Simulation summary

Crystal  Case  Functional  Remark  Result
orthorhombic germanium(II) selenide  Ru_Ge  DD-RSH-CAM  a charge may not be stable  spectral width of the emission at room temperature (h⁺ capture, initial q = -1) 0.34 eV
α-cristobalite SiO2(101) terminated by 4.9 non-geminal single silanol groups per nm²  reaction O-SiMe2(NMe2)* + NH2 → O-SiMe2(NMeCH2)* + NH3 (hydrogen abstraction by a radical; following O-H* + SiMe2(NMe2)2 → O-SiMe2(NMe2)* + HNMe2; the grafted Si is bonded to one O of the surface), cell cross-section 1.63 nm² parallel to the surface  rev-vdW-DF2//r²SCAN+rVV10  not checked against measurements  adsorption energy of the reactant before it reacts (negative values mean binding) -0.16 eV; energy of reaction between isolated reactants and isolated products -0.68 eV; reaction energy from separated reactants to adsorbed products, before desorption -0.85 eV; E_des of the gaseous product 0.17 eV
β-Sn (411) twin boundary  -  r2SCAN  this method missed its lab check; r2SCAN puts another bulk phase lower; sensitive to the k-points  GBE (grain boundary energy) 0.211 J m-2; BFV (boundary free volume per unit area) 0.12 Å
Ge(100)(2×1) with two H atoms per dimer (one on each Ge)  etch step (*Ge)2(*GeH)GeF + HF(g) → (*Ge)2GeF2 + *GeH2 (HF breaking the Ge-Ge dimer bond), computational cell spanning 1.28 nm² in the surface plane  transition-state theory on HSE06-D3(BJ)//r²SCAN+rVV10 with a ωB97M-V cluster correction  r2SCAN+rVV10 missed its lab check on barriers  log10 of the reaction rate per free site in s⁻¹ from the gas phase at 1 Torr and 25 °C -15.3; log10 of the reaction rate per free site in s⁻¹ from the gas phase at 1 Torr and 250 °C -7.3; log10 of the reaction rate per free site in s⁻¹ from the gas phase at 1 Torr and 600 °C -2.9; decadic logarithm of the barrier-crossing rate constant in s⁻¹ from the adsorbed state at 25 °C -12.5; decadic logarithm of the barrier-crossing rate constant in s⁻¹ from the adsorbed state at 250 °C -1.7; decadic logarithm of the barrier-crossing rate constant in s⁻¹ from the adsorbed state at 600 °C 4.1
O vacancy in the vicinity of the a-InGaZn4O7/a-Al2O3 interface  0.2 Å into the amorphous InGaZn4O7 from interface 2, total charge 0, reaction: the O vacancy + H2 → 2 H on its cations  r2SCAN  one path at one site in one model; not checked against measurements  E_a,fwd 0.87 eV; reverse activation energy 1.06 eV; reaction energy (negative = exothermic) -0.20 eV
InGaZnO4 (amorphous)  Zn atom (bonded to 3 O; 3.86 Å from the defect) at an O vacancy holding one H (charge -1; as H on metal; the missing O was bonded to 3 In and 1 Zn; nearest metals Zn at 1.6 Å, In at 1.9 Å, In at 2.4 Å, In at 2.4 Å and Ga at 3.5 Å)  r2SCAN  such values missed their lab check; a learned potential made the glass; metals trap two of the electrons, and in HSE06 such forms are almost never as stable as charge +1  ⁶⁷Zn quadrupolar coupling constant C_Q 49.1 MHz; electric field gradient asymmetry parameter 0.11
K + Pb system (two neutral atoms in free space)  stationary Pb atom bombarded by K at the stated lab energy, classical treatment, repulsive wall only, lowest state found  scalar-relativistic r²SCAN  not checked against measurements  nuclear stopping cross section at 119 eV 160 eV Å²; nuclear stopping cross section at 357 eV 286 eV Å²; nuclear stopping cross section at 1189 eV 507 eV Å²; nuclear stopping cross section at 3566 eV 783 eV Å²
Pca2_1 ZrO2 (011) slab in vacuum (8 cation layers)  P_s along c, 1 × (F⁻ on the + face, H⁺ on the − face) adsorbed per cell of area 38 Å²  r²SCAN+rVV10  not checked against measurements; rough, as the bare film leaves this phase  ΔE_rxn per pair of charges added to the faces (clean-slab reference, HF consumed, exothermic if negative) -1.668 eV
the gas-phase dissociative ionization e⁻ + ZnEt2(NCMe) → ZnEt(NCMe) + C2H5⁺ + 2 e⁻  NCMe: acetonitrile  PBE0-D3(BJ)//ωB97X-D3(BJ)  not checked against measurements  thermochemical reaction threshold ΔE(0 K) 10.81 eV
clean Ir(111)  N atom (in C2H6N; bonded to 2 C, and to 2 Ir of the surface) of the adsorbed product of the step SiMe3* → SiMe2* + Me* (earlier: SiMe3(NMe2) dissociates at its bond to NMe2), θ = 0.98 nm⁻²  RPBE ΔSCF on r²SCAN+rVV10 geometries  not checked against measurements; the product may have lower forms  N 1s BE shift from N attached to 2 C and one Si in TMSDMA vapor, after addition of the adsorbate-free substrate's work function 0.41 eV
gas-phase reaction Ga(acnac)3 → Ga(acnac)2 + acnac  acnac: 4-methylamino-3-penten-2-onato  ωB97M-V//PBE0-D3(BJ)  not checked against measurements; the program warned about an electronic state  bond dissociation enthalpy, ΔH_298 403.7 kJ mol⁻¹; Gibbs free energy of reaction at 298 K and 1 bar 330 kJ mol⁻¹; Gibbs free energy of reaction at 500 K and 1 bar 280 kJ mol⁻¹; Gibbs free energy of reaction at 700 K and 1 bar 232 kJ mol⁻¹
gallium mononitride  V_Ga-F_N, charge 0, spin 1/2, about C1 symmetry, nucleus: Ga with 4 N at 1.92 to 1.96 Å, 1.92 Å from the atom with the most spin  HSE06  the isotropic part lacks core polarization  gallium-69 contact hyperfine constant -99.7 MHz; dipolar hyperfine coupling T(⁶⁹Ga) (A∥ = A_iso + 2T) 0.95 MHz
gas-phase dissociation MoMe(CO)3 → MoMe(CO)2 + CO  -  r²SCAN-D4//ωB97X-D3(BJ)  not checked against measurements  dissociation energy at 0 K 1.96 eV
gaseous Mo(C4H6)(CO)  name: (butadiene)(carbonyl)molybdenum  ωB97M-V without VV10//ωB97X-D3(BJ)  -  total dipole moment 3.50 D
NH2(a) → NH(a) + H(a) step on the C49-TiSi2(021) slab terminated by Si (bulk cell with a < c < b)  -  r²SCAN+rVV10//rev-vdW-DF2  not checked against measurements  ΔE of reaction with adsorbates at infinite separation 0.17 eV
(0001)-oriented α-Al2O3 with a hydroxylated surface (15.3 bridging OH sites/nm²)  band of the bend of OH bonded to two Al (mixed with the rock of CH3 bonded to Si; the 2nd highest in wavenumber of 3 such; 2 modes per cell) at the reacting site after the step O-H* + SiMe3Cl → O-SiMe3* + HCl, cell covering 1.4 square nanometres  PBEsol  not checked against measurements; the product may have lower forms; rough, from few k-points  infrared intensity per cell, sum of the two in-plane polarizations 370 km/mol